First-principles data

At the r2SCAN with HSE06's opening level, amorphous SiO2/largely crystalline HfO2 with an oxide layer whose cations are 75% B and 25% Sn (remark: a learned potential made the glass) shows a calculated VBM-to-CBM gap of the slab of 4.228 eV.
At the r2SCAN+rVV10 level, a CuInSe2 (103) (I-42d)/CuGaSe2 (103) (I-42d) junction, coincidence cell 3 shows a work of separation W_sep of 1.48 J m⁻², a distance between the closest film and substrate atoms of 2.39 angstrom and an interfacial dipole of 0.20 eV.
At the r2SCAN+rVV10 with dielectric-dependent hybrid r2SCAN band edges level, InGaP2 (100) (P-4m2) [zincblende (110)] on CuGaSe2 (110) (I-42d) (remark: not checked against measurements) shows a VBO (InGaP2 − CuGaSe2) of -0.18 eV and a CBO (InGaP2 − CuGaSe2) of 0.40 eV.
According to r2SCAN+rVV10, a TiAl (110) (P4/mmm)/VTc (110) (Pm-3m) junction has an ideal work of separation of 4.18 J m⁻², a shortest nearest-neighbor distance across the interface of 2.32 angstrom and a work function difference (TiAl minus VTc) of -0.74 eV.
According to r2SCAN+rVV10 with HSE06 band edges, MgRh2O4 (110) (Fd-3m) on BeSe (110) (F-43m) has a VBO (MgRh2O4 − BeSe) of -0.42 eV and a CBO (MgRh2O4 − BeSe) of -0.64 eV.
According to r2SCAN with hybrid band edges, the a-Sr0.7Ti0.3O1.3/Si interface (remark: a learned potential made the glass; this method failed its lab check) has a conduction band offset (barrier for electrons) of 1.476 eV and a valence band offset (barrier for holes) of 2.86 eV.
At the r2SCAN+rVV10 level, monolayer h-BN on Re(0001) shows an unrelaxed W_sep of 0.858 J m⁻², an equilibrium interlayer distance deq of 2.741 angstrom, a contact work function of 5.001 eV and a vacuum-level shift ΔE_vac upon sheet adsorption of -1.533 eV.
At the r2SCAN+rVV10 with HSE06 band edges level, TaNi2 (001) (I4/mmm)/6H SiC (10-10) (remark: this method failed a lab check: a barrier's change between two metals on one substrate) shows an electron Schottky barrier of 1.36 eV and a hole Schottky barrier of 1.56 eV.